Crystal, Symmetry, System, Theory, Remark, Result
tetragonal Pd5Cu2Sb, #139, -, SevenNet-0 (machine-learned potential), doubtful: it relaxed to a cell whose proportions differ from the given one's by over 8%, ΔHf -0.25 eV/atom
Na2SnF6, P-31m, "Hg substituting for Na, 1 in 6", DSH, -, theoretical maximum gap around the Fermi energy 5.291 eV; theoretical E_gap (HOMO-LUMO) 3.669 eV; cell spin magnetic moment 1 μ_B; largest local magnetic moment (spin contribution) 0.393 μ_B